r²SCAN gives Er3LaS6 (P21/m, No. 11) (temp. 300 K) a single-grain lattice thermal conductivity κ_l (a axis, 100 nm grain) of 1.6 W/m-K, a lattice thermal conductivity along the b axis within a single 100 nm grain of 3.1 W/m-K and a c-axis lattice thermal conductivity of a single 100 nm grain of 2.1 W/m-K.

r²SCAN gives CsNaO3Ti (Cmcm, No. 63) (temp. 600 K) a single-grain lattice thermal conductivity κ_l (a axis, 100 nm grain) of 1.7 W/m-K, a lattice thermal conductivity along the b axis within a single 100 nm grain of 0.96 W/m-K and a c-axis lattice thermal conductivity of a single 100 nm grain of 3.8 W/m-K.

r²SCAN predicts that Sr2MnN3 (P-1) (at 300 K) has a single-grain lattice thermal conductivity κ_l (a axis, 100 nm grain) of 1.9 W/m-K, a lattice thermal conductivity along the b axis within a single 100 nm grain of 2.7 W/m-K and a c-axis lattice thermal conductivity of a single 100 nm grain of 2.9 W/m-K.

r²SCAN predicts that AsLaP4 (P21/m, No. 11) (temp. 600 K) has a single-grain lattice thermal conductivity κ_l (a axis, 100 nm grain) of 1.0 W/m-K, a lattice thermal conductivity along the b axis within a single 100 nm grain of 2.0 W/m-K and a c-axis lattice thermal conductivity of a single 100 nm grain of 1.6 W/m-K.

r2SCAN+U predicts that Ba2FMnO3 (P4/nmm, No. 129) (temp. 300 K) has a single-grain lattice thermal conductivity κ_l (a axis, 100 nm grain) of 3.4 W/m-K, a lattice thermal conductivity along the b axis within a single 100 nm grain of 3.4 W/m-K and a c-axis lattice thermal conductivity of a single 100 nm grain of 1.2 W/m-K.

r2SCAN+U predicts that B4NiO7 (Cmcm, No. 63) (temp. 600 K) has a single-grain lattice thermal conductivity κ_l (a axis, 100 nm grain) of 9.3 W/m-K, a lattice thermal conductivity along the b axis within a single 100 nm grain of 9.5 W/m-K and a c-axis lattice thermal conductivity of a single 100 nm grain of 11 W/m-K.

r²SCAN gives SrZn2O3 (Immm) (at 300 K) a single-grain lattice thermal conductivity κ_l (a axis, 100 nm grain) of 3.8 W/m-K, a lattice thermal conductivity along the b axis within a single 100 nm grain of 3.7 W/m-K and a c-axis lattice thermal conductivity of a single 100 nm grain of 2.8 W/m-K.

r²SCAN gives Cu2La2O5 (C2/m, No. 12) (temp. 300 K) a single-grain lattice thermal conductivity κ_l (a axis, 100 nm grain) of 3.0 W/m-K, a lattice thermal conductivity along the b axis within a single 100 nm grain of 4.5 W/m-K and a c-axis lattice thermal conductivity of a single 100 nm grain of 3.2 W/m-K.

r2SCAN+rVV10 predicts that Ba2Bi2Mn2O (P63/mmc, No. 194) (temp. 300 K) has a single-grain lattice thermal conductivity κ_l (a axis, 100 nm grain) of 2.5 W/m-K, a lattice thermal conductivity along the b axis within a single 100 nm grain of 2.5 W/m-K and a c-axis lattice thermal conductivity of a single 100 nm grain of 2.0 W/m-K.

r²SCAN predicts that Ge4Zr5 (P41212, No. 92) (temp. 300 K) (remark: metallic, and in good metals electrons carry most of the heat; the lattice part leaves out scattering by electrons, so may be too high) has a single-grain lattice thermal conductivity κ_l (a axis, 100 nm grain) of 3.3 W/m-K, a lattice thermal conductivity along the b axis within a single 100 nm grain of 3.3 W/m-K and a c-axis lattice thermal conductivity of a single 100 nm grain of 2.8 W/m-K.

r2SCAN+U gives CaMnO3 (R-3) (at 600 K) a single-grain lattice thermal conductivity κ_l (a axis, 100 nm grain) of 4.2 W/m-K, a lattice thermal conductivity along the b axis within a single 100 nm grain of 4.2 W/m-K and a c-axis lattice thermal conductivity of a single 100 nm grain of 3.0 W/m-K.

r²SCAN predicts that Cr5S8Zn (I-4m2, No. 119) (temp. 300 K) has a single-grain lattice thermal conductivity κ_l (a axis, 100 nm grain) of 5.9 W/m-K, a lattice thermal conductivity along the b axis within a single 100 nm grain of 5.9 W/m-K and a c-axis lattice thermal conductivity of a single 100 nm grain of 5.1 W/m-K.

r²SCAN predicts that SnP2O7 (P21/c) (at 300 K) has a single-grain lattice thermal conductivity κ_l (a axis, 100 nm grain) of 2.1 W/m-K, a lattice thermal conductivity along the b axis within a single 100 nm grain of 2.1 W/m-K and a c-axis lattice thermal conductivity of a single 100 nm grain of 2.1 W/m-K.

r2SCAN+rVV10 gives CaS5Sr4 (I4/mmm, No. 139) (temp. 600 K) a single-grain lattice thermal conductivity κ_l (a axis, 100 nm grain) of 3.2 W/m-K, a lattice thermal conductivity along the b axis within a single 100 nm grain of 3.2 W/m-K and a c-axis lattice thermal conductivity of a single 100 nm grain of 2.0 W/m-K.

r²SCAN predicts that Mg2GeS4 (I-42m) (at 300 K) has a single-grain lattice thermal conductivity κ_l (a axis, 100 nm grain) of 3.8 W/m-K, a lattice thermal conductivity along the b axis within a single 100 nm grain of 3.8 W/m-K and a c-axis lattice thermal conductivity of a single 100 nm grain of 5.1 W/m-K.

r²SCAN predicts that NaO8Ta3 (Ibam, No. 72) (temp. 300 K) has a single-grain lattice thermal conductivity κ_l (a axis, 100 nm grain) of 3.4 W/m-K, a lattice thermal conductivity along the b axis within a single 100 nm grain of 2.5 W/m-K and a c-axis lattice thermal conductivity of a single 100 nm grain of 2.3 W/m-K.